DFT results

At the DFT-HSE06 level, CuSbTe2 (copper antimony ditelluride) (Cmmm, orthorhombic) shows an enthalpy of formation of 0.04 eV atom⁻¹.

According to rVV10, TiSnTaS6 (R3, rhombohedral) has an enthalpy of formation of -1.00 eV atom⁻¹.

At the DFT (LDA) level, Ca5Ga4Ge (P4/mmm) shows an enthalpy of formation of -0.51 eV atom⁻¹.

According to DFT-HSE06, TiPtNiGa (F-43m) (remark: doubtful: it includes the strain energy of another functional's geometry) has an enthalpy of formation of -0.78 eV atom⁻¹.

According to DFT-r2SCAN, Ru5Mn3 (I4/mmm) (remark: not the ground state; doubtful) has an enthalpy of formation of 0.03 eV atom⁻¹.

According to rVV10, C8H9NS (P-1, triclinic) has an enthalpy of formation of -0.12 eV atom⁻¹.

At the DFT-PBEsol level, Sr2NbN3 (C2/c) shows an enthalpy of formation of -1.20 eV atom⁻¹.

According to DFT (LDA), RhAl3 (P63/mmc) has an enthalpy of formation of -0.65 eV atom⁻¹.

At the DFT-r2SCAN level, CdInAsTe (R3m, rhombohedral) shows an enthalpy of formation of -0.44 eV atom⁻¹.

According to vdW-DF2, LaBi (lanthanum bismuthide) (Fm-3m, cubic) has an enthalpy of formation of -1.10 eV atom⁻¹. Experiment gives LaBi (Fm-3m) a formation enthalpy of -53 kcal/mol (NaCl type).

At the DFT-HSE06 level, NiB4 (R-3m, rhombohedral) shows an enthalpy of formation of -0.04 eV atom⁻¹.

At the DFT-r2SCAN level, In2Hf3N4 (P-3m1, trigonal) (remark: doubtful) shows an enthalpy of formation of -0.69 eV atom⁻¹.

At the DFT-r2SCAN level, TaTi2S2Se4 (Cm, monoclinic) (remark: doubtful: it includes the strain energy of another functional's geometry) shows an enthalpy of formation of -1.26 eV atom⁻¹.

At the DFT (LDA) level, Y6LuGaO (F-43m, cubic) (remark: doubtful: it includes the strain energy of another functional's geometry) shows an enthalpy of formation of -0.76 eV atom⁻¹.

At the optB88-vdW level, Mg6SnSiNF (F-43m, cubic) shows an enthalpy of formation of -0.82 eV atom⁻¹.

According to SevenNet-l3i5 (machine-learned potential), IrAgCoCu (P3m1, trigonal) has an enthalpy of formation of 0.18 eV atom⁻¹.

At the DFT-PBEsol level, UPd4Al (F-43m) (remark: doubtful: a missing or small moment may come from starting with too little spin, or none) shows an enthalpy of formation of -0.32 eV atom⁻¹.

At the DFT-HSE06 level, MgNbFe2 (Fm-3m, cubic) shows an enthalpy of formation of 0.23 eV atom⁻¹.

At the PET-OMAD-S (machine-learned potential) level, AgCuZnSiSe4 (I-4) shows an enthalpy of formation of -0.35 eV atom⁻¹.

According to r2SCAN+rVV10, BaNiCu2 (R-3m, rhombohedral) has an enthalpy of formation of 0.03 eV atom⁻¹.

According to MS-PBEl, YRuIr (Imma, orthorhombic) (remark: doubtful: it includes the strain energy of another functional's geometry) has an enthalpy of formation of -0.55 eV atom⁻¹.

At the PET-OMat-S (machine-learned potential) level, ordered Hf0.5Ti2.5C (Pm, monoclinic) shows an enthalpy of formation of -0.45 eV atom⁻¹.

According to mBEEF, ZnHg2SSe2 (Cmc21, orthorhombic) has an enthalpy of formation of -0.38 eV atom⁻¹.

According to DFT-HSE06, NiPtAl2 (P4/mmm, tetragonal) (remark: doubtful: it includes the strain energy of another functional's geometry) has an enthalpy of formation of -0.91 eV atom⁻¹.